Computed values

compound  case  functional  remark  result
a-InGaZnO₄ model prepared by cooling at 3 K/ps  In atom (bonded to 6 O at 2.08 to 2.27 Å), no defects, quench #7  LAK on r2SCAN geometries  such values missed their lab check, which had only other elements; a learned potential made the glass; the sign means little, as η is near 1  ¹¹⁵In C_Q -173 MHz
amorphous In-Ga-Zn oxide (In:Ga:Zn = 10:1:1)  In atom (bonded to 6 O at 2.09 to 2.41 Å), defect-free, quenched sample 2  LAK on r2SCAN geometries  such values missed their lab check, which had only other elements; a learned potential made the glass  ¹¹⁵In C_Q 201 MHz
amorphous In-Ga-Zn-O (In:Ga:Zn = 2:1:1)  In atom (bonded to 6 O; 3.55 Å from the defect) at an O vacancy (charge +2; the missing O was bonded to 1 In and 2 Ga; nearest metals Ga at 2.3 Å, In at 2.5 Å, Ga at 2.6 Å, In at 3.1 Å and In at 3.6 Å)  r2SCAN  such values missed their lab check, which had only other elements; a learned potential made the glass  ¹¹⁵In C_Q -225 MHz; quadrupolar asymmetry parameter ηQ 0.59
amorphous In-Ga-Zn-O (In:Ga:Zn = 4:1:1)  In atom (bonded to 5 O; 3.91 Å from the defect) at an O vacancy holding one H (charge +1; as H on metal; the missing O was bonded to 3 In and 1 Ga; nearest metals In at 2.2 Å, In at 2.2 Å, In at 2.3 Å, Ga at 2.4 Å and In at 3.1 Å)  HSE06 on r2SCAN geometries  such values missed their lab check, which had only other elements; a learned potential made the glass  ¹¹⁵In C_Q -88 MHz